Computed values

Compound; Symmetry; System; Theory; Remark; Result
monoclinic HfO2; P21/c; Y on Hf's site next to interstitial Cu, charge -1, spin 1/2, about C1 symmetry, nucleus: Y with 7 O at 2.17 to 2.33 Å, part of the defect, 3.39 Å from the atom with the most spin; PBEsol on HSE06 geometries; this charge is never the stable one; spin-up minus spin-down electron count in the atom's Voronoi cell 0.000 electrons
Ga3AlP4; P-43m; Li on Al's site, an ordered alloy, in the growth that favours it most, with chemical potentials relative to the elements of -1.19 eV for Li and -1.38 eV for Al; r2SCAN with HSE06 band edges + a polaron self-interaction correction; "not converged with the cell's size; not checked against measurements"; formation energy at the VBM for charge state -1 3.04 eV
amorphous InGaZnO4 surface with 6.9 OH groups per nm²; -; "band of the bend of OH bonded to Ga (the higher in wavenumber of 2 such; one mode per cell) at the reacting site after the step O-ZrCl3* + H2O → O-ZrCl2(OH)* + HCl (earlier: ZrCl4 binds at O-H and loses Cl as HCl), cell area 1.2 nm²"; GGA-PBEsol; "not checked against measurements; one small patch, and a learned potential made the glass; other bonds also changed, which the equation doesn't show; the product may have lower forms; rough, from few k-points"; IR intensity per cell summed over both in-plane directions 110 km/mol
the reaction SiH4* → SiH3* + H* on Si-terminated HfSi(210) (axes b < c < a); -; -; r2SCAN+rVV10//rev-vdW-DF2; not checked against measurements; reaction energy E_rxn, non-interacting separate adsorbates -0.05 eV
bare Pd(111); -; "N atom (bonded to 2 C and Hf; one of 2 alike) of intact adsorbed Hf(NMe2)4, coverage 0.95 per nm²"; RPBE ΔSCF on r2SCAN+rVV10 geometries; not checked against measurements; N 1s CLS (reference: N bonded to 2 C and Hf in gaseous Hf(NMe2)4, adsorbate-free surface WF added) -0.30 eV
free-standing brookite TiO2 nanosheet with (210) faces and 4 cation layers; -; indexing cell 9.2 Å × 5.4 Å × 5.1 Å, H2O uptake of 4 per 73 Å² per side; LDA on r2SCAN+rVV10 geometries; "not checked against measurements; sensitive to the arrangement of H"; absolute vacuum-level difference between the two surfaces 0.39 eV
ordered Hf0.5Zr0.5O2; Pc; Si(Hf)-N(O) pair, polar orthorhombic phase, Hf and Zr in alternate (001) planes, charge +2, spin 1/2, on the O site with 2 Hf and 2 Zr at a mean 2.19 Å, about C1 symmetry, nucleus: Hf with 7 O at 2.09 to 2.24 Å, 3.5 Å from the atom with the most spin; PBEsol on HSE06 geometries; the isotropic part lacks core polarization; "isotropic hyperfine coupling constant of ¹⁷⁷Hf -4.44 MHz; axial part (A∥ − A_iso)/2 of the ¹⁷⁷Hf hyperfine tensor -0.30 MHz"
monoclinic gallium(III) oxide; -; Mn(Ga) center, charge -1, spin 5/2, on the Ga site with 6 O at a mean 2.00 Å, about Cs symmetry, nucleus: Mn with 6 O at 2.06 to 2.25 Å, part of the defect and with the most spin; PBEsol on HSE06 geometries; not checked against measurements; nuclear quadrupole coupling constant of ⁵⁵Mn 20.5 MHz
thermal (plasma-free) ALD of Ru on Ru(0001), RuH2(PF3)4 + N2H4 chemistry; -; doses: 10 Pa for 2 s then 100 Pa for 10 s, with 5 s purges; a mean-field microkinetic model on r2SCAN+rVV10//rev-vdW-DF2 (worse than guessing on published processes); "this model missed its lab check; unlimited, CVD-like growth from an endless supply of gas, with solid Ru2P favoured; the precursor alone deposits more if its residues can form a compound"; net growth per cycle of ruthenium at a deposition temperature of 400 °C 0.61 atoms/nm²
4H-SiC; P63mc; Ir on Si's site, 4H polytype, charge 0, spin 1/2, on the hexagonal site of Si, about Cs symmetry, nucleus: C with 3 Si at 1.86 to 1.90 Å and 1 Ir at 1.99 Å, 1.99 Å from the atom with the most spin, mean of 2 alike; r2SCAN on HSE06 geometries; in a test radical the isotropic part was over 25% off the all-electron value; "isotropic HFCC for ¹³C -0.98 MHz; axial component b of the carbon-13 hyperfine tensor (A∥ = a + 2b) 5.03 MHz"
two-Hf-backed O dangling-bond trap near the amorphous HfO2/single-layer MoS2 interface; -; 1.4 Å deep in a-HfO2, measured from interface 2; r2SCAN+rVV10; "one site in one model; one charge is only metastable; the same calculation in HSE06 missed its lab check"; (+1/0) charge transition level above the VBM of monolayer MoS2 -0.27 eV
AuAl2; Fm-3m; Zn on Al's site, rich limits set by the pure elements or spontaneous vacancies, ignoring other compounds; RPBE on r2SCAN geometries; not checked against measurements; "dissolution energy of Zn from bulk Zn (Au-rich) -0.28 eV; dissolution energy of Zn from bulk Zn (Al-rich) 0.35 eV"